GaAlAg2O4 in P-6m2, No. 187, 2/2 superlattice by HSE => theoretical E_g 2.4 eV
PbSeS in P2/m, No. 10, 1/1 superlattice by HSE => theoretical E_g 0.9 eV
Al2AuAg in P-1, No. 2, 2/2 superlattice by r²SCAN => theoretical E_g 0.0 eV
NiCoZr2Ge2 in P2_1/c, No. 14, 2/2 superlattice by SevenNet-0 (machine-learned potential) => G_VRH 42.50 GPa, Young's modulus (Voigt–Reuss–Hill average) 116.8 GPa, Poisson's ratio from the Hill-averaged bulk and shear moduli 0.374, polycrystalline longitudinal sound velocity 5.206 km s⁻¹, transverse wave speed c_T in a polycrystalline solid 2.332 km s⁻¹, Debye temperature from elastic constants 312.3 K
AuCsTe in Cmcm, No. 63 by HSE => theoretical E_g 2.5 eV
NiPtCu6 in I4mm, 1 + 1 superlattice by LAK => density of states N(E) averaged over approximately E_F ± 0.4 eV 0.370 states/eV per atom
Zr2Ti2IrCu in P4/mmm, 1 + 1 superlattice by GGA-PBEsol => density of states N(E) averaged over approximately E_F ± 0.4 eV 0.705 states/eV per atom
Rb2Pt3Se4 in Fmmm by PET-OMat-S (machine-learned potential) => mean atomic volume 29 Å³/atom
Ga2AgS3Br in Cm, No. 8 by r²SCAN => formation energy per atom -0.8 eV atom⁻¹
tetragonal yttrium disilicide by RPA@r2SCAN => formation energy per atom -0.5 eV atom⁻¹
RuCoFeCr in Pmm2, No. 25, 4/4 superlattice by MACE-MPA-0 (machine-learned potential) => mean atomic volume 12 Å³/atom
FeNbTa in Fmmm, No. 69 by TASK (remark: doubtful: the average over energy may be far from the value at the Fermi level itself, and can even change the other way) => density of states N(E) averaged over approximately E_F ± 0.4 eV 1.033 states/eV per atom